First-principles data

formula & space group & case & method & result \\
\hline
orthorhombic V2MoO8 & Cmm2 & -0.75% strain applied along the [100] axis & r²SCAN & longest Mo–X distance (X = first-shell neighbor) 1.903 Å; mean lateral strain ε_lat 0.313 % \\
orthorhombic perovskite strontium molybdate(IV) & Imma & -0.75% strain applied along the [001] axis & PBEsol & longest Mo–X distance (X = first-shell neighbor) 1.978 Å; mean lateral strain ε_lat 0.265 % \\
monoclinic MoRu6 & C2/m & -2.4% equibiaxial strain in (001) & r²SCAN & longest Mo–X distance (X = first-shell neighbor) 2.748 Å; out-of-plane strain ε_⊥ for the (001) orientation 2.194 % \\
monoclinic TiMo3Se5Te3 & Cm & +1.5% equibiaxial strain in (100) & r2SCAN+D3(BJ) & longest Mo–X distance (X = first-shell neighbor) 2.787 Å; out-of-plane strain ε_⊥ for the (100) orientation -0.894 % \\